Computed values

| Formula | Symmetry | Method | net magnetization [μ_B/atom] |
|---|---|---|---|
| cubic BaAu | Fm-3m, no. 225 | r2SCAN | 0.0 |
| rhombohedral ScZrTa<sub>3</sub>WC<sub>4</sub> | R3m, no. 160 | r2SCAN | 0.0 |
| monoclinic NbSbSe<sub>4</sub> | P2<sub>1</sub>/m, no. 11 | r²SCAN+rVV10 | 0.0 |
| orthorhombic RbFeSiO<sub>4</sub> | Pna2<sub>1</sub>, no. 33 | r²SCAN+U | 0.0 |